Computed values

band alignment (HSE06, as a correction to r2SCAN+rVV10) run on CdAlBiTe (R3m), (11-20) surface finished: height of the HSE06 conduction band edge above the water reduction level at pH 7 = -0.02 eV, E(O₂/H₂O) − E_V (HSE06, pH 7) = -0.33 eV, lower of the HER and OER driving forces at pH 7 for the most stable facet (HSE06) = -0.33 eV
band alignment (HSE06, as a correction to r2SCAN+rVV10) run on hexagonal GaTe (P63/mmc), (0001) surface finished: height of the HSE06 conduction band edge above the water reduction level at pH 7 = 0.01 eV, E(O₂/H₂O) − E_V (HSE06, pH 7) = -0.66 eV, lower of the HER and OER driving forces at pH 7 for the most stable facet (HSE06) = -0.66 eV
band alignment (HSE06, as a correction to r2SCAN+rVV10) run on CsMg4P3 (P4/mmm), (100) surface, against: water finished: height of the HSE06 conduction band edge above the water reduction level at pH 7 = 0.73 eV, E(O₂/H₂O) − E_V (HSE06, pH 7) = 0.07 eV, limiting margin by which the HSE06 band edges straddle the water redox potentials at pH 7 = 0.07 eV
band alignment (HSE06, as a correction to r2SCAN+rVV10) run on spinel CdS4Y2(100) finished: height of the HSE06 conduction band edge above the water reduction level at pH 7 = -0.16 eV, E(O₂/H₂O) − E_V (HSE06, pH 7) = 1.03 eV, lower of the HER and OER driving forces at pH 7 for the most stable facet (HSE06) = -0.16 eV
band alignment (HSE06, as a correction to r2SCAN+rVV10) run on zinc-blende GaP (F-43m), (110) surface finished: height of the HSE06 conduction band edge above the water reduction level at pH 7 = 0.53 eV, E(O₂/H₂O) − E_V (HSE06, pH 7) = 0.48 eV, lower of the HER and OER driving forces at pH 7 for the most stable facet (HSE06) = 0.48 eV
band alignment (HSE06, as a correction to r2SCAN+rVV10) run on In3AlAs4 (P-43m), (110) surface finished: height of the HSE06 conduction band edge above the water reduction level at pH 7 = -0.14 eV, E(O₂/H₂O) − E_V (HSE06, pH 7) = 0.14 eV, lower of the HER and OER driving forces at pH 7 for the most stable facet (HSE06) = -0.14 eV
band alignment (HSE06, as a correction to r2SCAN+rVV10) run on zinc-blende AlP(110) finished: height of the HSE06 conduction band edge above the water reduction level at pH 7 = 0.06 eV, E(O₂/H₂O) − E_V (HSE06, pH 7) = 0.93 eV, lower of the HER and OER driving forces at pH 7 for the most stable facet (HSE06) = 0.06 eV
band alignment (HSE06, as a correction to r2SCAN+rVV10) run on AlS (P63/mmc), (0001) surface finished: height of the HSE06 conduction band edge above the water reduction level at pH 7 = -0.17 eV, E(O₂/H₂O) − E_V (HSE06, pH 7) = 0.95 eV, lower of the HER and OER driving forces at pH 7 for the most stable facet (HSE06) = -0.17 eV
band alignment (HSE06, as a correction to r2SCAN+rVV10) run on orthorhombic MgS2Zn(010) (Pna21, No. 33), against: water finished: height of the HSE06 conduction band edge above the water reduction level at pH 7 = 1.10 eV, E(O₂/H₂O) − E_V (HSE06, pH 7) = 1.76 eV, lower of the HER and OER driving forces at pH 7 for the most stable facet (HSE06) = 1.10 eV
band alignment (HSE06, as a correction to r2SCAN+rVV10) run on MgCdSi2P4 (I-4), (110) surface, against: water finished: height of the HSE06 conduction band edge above the water reduction level at pH 7 = 0.19 eV, E(O₂/H₂O) − E_V (HSE06, pH 7) = 0.67 eV, limiting margin by which the HSE06 band edges straddle the water redox potentials at pH 7 = 0.19 eV
band alignment (HSE06, as a correction to r2SCAN+rVV10) run on rhombohedral As2STe2(0001) (R-3m, No. 166) finished: height of the HSE06 conduction band edge above the water reduction level at pH 7 = 0.25 eV, E(O₂/H₂O) − E_V (HSE06, pH 7) = -0.64 eV, lower of the HER and OER driving forces at pH 7 for the most stable facet (HSE06) = -0.64 eV
band alignment (HSE06, as a correction to r2SCAN+rVV10) run on monoclinic CdHgO2(11-1) (C2/m, No. 12) finished: height of the HSE06 conduction band edge above the water reduction level at pH 7 = 0.04 eV, E(O₂/H₂O) − E_V (HSE06, pH 7) = 0.70 eV, lower of the HER and OER driving forces at pH 7 for the most stable facet (HSE06) = 0.04 eV
band alignment (HSE06, as a correction to r2SCAN+rVV10) run on tetragonal Cd3O5Si(101) (P4/nmm, No. 129) finished: height of the HSE06 conduction band edge above the water reduction level at pH 7 = -0.36 eV, E(O₂/H₂O) − E_V (HSE06, pH 7) = 1.68 eV, lower of the HER and OER driving forces at pH 7 for the most stable facet (HSE06) = -0.36 eV
band alignment (HSE06, as a correction to r2SCAN+rVV10) run on TeZn(110), against: water finished: height of the HSE06 conduction band edge above the water reduction level at pH 7 = 0.72 eV, E(O₂/H₂O) − E_V (HSE06, pH 7) = 0.37 eV, lower of the HER and OER driving forces at pH 7 for the most stable facet (HSE06) = 0.37 eV
band alignment (HSE06, as a correction to r2SCAN+rVV10) run on orthorhombic Ca2CdP2(130) (Cmc21, No. 36) finished: height of the HSE06 conduction band edge above the water reduction level at pH 7 = 2.38 eV, E(O₂/H₂O) − E_V (HSE06, pH 7) = -1.63 eV, lower of the HER and OER driving forces at pH 7 for the most stable facet (HSE06) = -1.63 eV
band alignment (HSE06, as a correction to r2SCAN+rVV10) run on tetradymite-type Sb2SeTe2(0001) (R-3m, No. 166) finished: height of the HSE06 conduction band edge above the water reduction level at pH 7 = -0.16 eV, E(O₂/H₂O) − E_V (HSE06, pH 7) = -0.77 eV, lower of the HER and OER driving forces at pH 7 for the most stable facet (HSE06) = -0.77 eV
band alignment (HSE06, as a correction to r2SCAN+rVV10) run on rhombohedral O3Rb2Sn2(0001) (R-3m, No. 166) finished: height of the HSE06 conduction band edge above the water reduction level at pH 7 = 2.98 eV, E(O₂/H₂O) − E_V (HSE06, pH 7) = -2.66 eV, lower of the HER and OER driving forces at pH 7 for the most stable facet (HSE06) = -2.66 eV
band alignment (HSE06, as a correction to r2SCAN+rVV10) run on chalcopyrite CuInTe2(110), atoms: as cut, against: water finished: height of the HSE06 conduction band edge above the water reduction level at pH 7 = 0.14 eV, E(O₂/H₂O) − E_V (HSE06, pH 7) = -0.35 eV, limiting margin by which the HSE06 band edges straddle the water redox potentials at pH 7 = -0.35 eV
band alignment (HSE06, as a correction to r2SCAN+rVV10) run on CuGe2P3 (Cc), (010) surface finished: height of the HSE06 conduction band edge above the water reduction level at pH 7 = -0.29 eV, E(O₂/H₂O) − E_V (HSE06, pH 7) = -0.28 eV, lower of the HER and OER driving forces at pH 7 for the most stable facet (HSE06) = -0.29 eV
band alignment (HSE06, as a correction to r2SCAN+rVV10) run on trigonal Mo2S3Se(0001) (P3m1, No. 156) (remark: edges about 0.4 eV higher on a face of like energy) finished: height of the HSE06 conduction band edge above the water reduction level at pH 7 = -0.38 eV, E(O₂/H₂O) − E_V (HSE06, pH 7) = 0.29 eV, lower of the HER and OER driving forces at pH 7 for the most stable facet (HSE06) = -0.38 eV
band alignment (HSE06, as a correction to r2SCAN+rVV10) run on rock-salt CaTe(100) (Fm-3m, No. 225) finished: height of the HSE06 conduction band edge above the water reduction level at pH 7 = 1.21 eV, E(O₂/H₂O) − E_V (HSE06, pH 7) = -0.31 eV, lower of the HER and OER driving forces at pH 7 for the most stable facet (HSE06) = -0.31 eV
band alignment (HSE06, as a correction to r2SCAN+rVV10) run on monoclinic BCs3P2(11-1) (C2/c, No. 15) (remark: about 0.7 eV more on a face of like energy) finished: height of the HSE06 conduction band edge above the water reduction level at pH 7 = 3.48 eV
band alignment (HSE06, as a correction to r2SCAN+rVV10) run on CdGaSbTe (R3m), (11-20) surface finished: height of the HSE06 conduction band edge above the water reduction level at pH 7 = -0.18 eV, E(O₂/H₂O) − E_V (HSE06, pH 7) = -0.18 eV, lower of the HER and OER driving forces at pH 7 for the most stable facet (HSE06) = -0.18 eV
band alignment (HSE06, as a correction to r2SCAN+rVV10) run on Mo2Te3Se (P3m1), (0001) surface, against: water (remark: edges about 0.4 eV higher on a face of like energy) finished: height of the HSE06 conduction band edge above the water reduction level at pH 7 = -0.20 eV, E(O₂/H₂O) − E_V (HSE06, pH 7) = -0.04 eV, limiting margin by which the HSE06 band edges straddle the water redox potentials at pH 7 = -0.20 eV
band alignment (HSE06, as a correction to r2SCAN+rVV10) run on chalcopyrite AgGaTe2(110) finished: height of the HSE06 conduction band edge above the water reduction level at pH 7 = -0.13 eV, E(O₂/H₂O) − E_V (HSE06, pH 7) = 0.13 eV, lower of the HER and OER driving forces at pH 7 for the most stable facet (HSE06) = -0.13 eV
band alignment (HSE06, as a correction to r2SCAN+rVV10) run on monoclinic CdCu2S2SiTe2(100) (C2, No. 5) finished: height of the HSE06 conduction band edge above the water reduction level at pH 7 = 0.62 eV, E(O₂/H₂O) − E_V (HSE06, pH 7) = -0.19 eV, lower of the HER and OER driving forces at pH 7 for the most stable facet (HSE06) = -0.19 eV
band alignment (HSE06, as a correction to r2SCAN+rVV10) run on MgS (F-43m), (110) surface finished: height of the HSE06 conduction band edge above the water reduction level at pH 7 = 1.38 eV, E(O₂/H₂O) − E_V (HSE06, pH 7) = 1.97 eV, lower of the HER and OER driving forces at pH 7 for the most stable facet (HSE06) = 1.38 eV
band alignment (HSE06, as a correction to r2SCAN+rVV10) run on ilmenite-type ZnTiO3 (R-3), (01-12) surface, against: water finished: height of the HSE06 conduction band edge above the water reduction level at pH 7 = 1.17 eV, E(O₂/H₂O) − E_V (HSE06, pH 7) = 2.38 eV, limiting margin by which the HSE06 band edges straddle the water redox potentials at pH 7 = 1.17 eV
band alignment (HSE06, as a correction to r2SCAN+rVV10) run on cubic BeHg3Te4(110) (P-43m, No. 215), against: water finished: height of the HSE06 conduction band edge above the water reduction level at pH 7 = -0.22 eV, E(O₂/H₂O) − E_V (HSE06, pH 7) = 0.08 eV, limiting margin by which the HSE06 band edges straddle the water redox potentials at pH 7 = -0.22 eV
band alignment (HSE06, as a correction to r2SCAN+rVV10) run on cubic BiK3O3(100) (I-43m, No. 217) finished: height of the HSE06 conduction band edge above the water reduction level at pH 7 = 3.87 eV, E(O₂/H₂O) − E_V (HSE06, pH 7) = -1.02 eV, lower of the HER and OER driving forces at pH 7 for the most stable facet (HSE06) = -1.02 eV
band alignment (HSE06, as a correction to r2SCAN+rVV10) run on monoclinic Ag2S3SeSiZn(110) (Cm, No. 8) (remark: from the mean of two faces 0.6 eV apart; about 0.7 eV less on a face of like energy) finished: height of the HSE06 conduction band edge above the water reduction level at pH 7 = -0.01 eV, lower of the HER and OER driving forces at pH 7 for the most stable facet (HSE06) = -0.01 eV
band alignment (HSE06, as a correction to r2SCAN+rVV10) run on rhombohedral SbSiTe3(0001) (R-3, No. 148), atoms: as cut, against: water finished: height of the HSE06 conduction band edge above the water reduction level at pH 7 = 0.28 eV, E(O₂/H₂O) − E_V (HSE06, pH 7) = -0.80 eV, limiting margin by which the HSE06 band edges straddle the water redox potentials at pH 7 = -0.80 eV